Calculated properties

a-Ta2O5, reaction Ta-O + H2O → Ta-OH + H-O of one molecule with one Ta-O bond, at one 1.92 Å bond picked for a low product, with the attacked Ta bonded to 6 O, and the leaving O to 2 Ta at an angle of 143° to the bond, in the product by r²SCAN+rVV10 (remark: a learned potential made the glass; other bonds change too; the attacked bond doesn't fully break) => Bader charge of the attacked Ta 3.03 e, Bader charge of the leaving O -1.29 e, Bader charge of the molecule's O -1.30 e, Bader charge of the transferred H 0.64 e